DFT results

Nb10Sn3Ge3 (Fmm2), Mössbauer hyperfine parameters of 119Sn by DFT (r2SCAN) => mean isomer shift against CaSnO3 or SnO2 1.55 mm/s
Ti4CSb2N (P-3m1) by DFT (r2SCAN) => colour CIELAB (L*) 76, colour CIELAB (a*) 4, colour CIELAB (b*) 5, colour CIELAB (C*) 7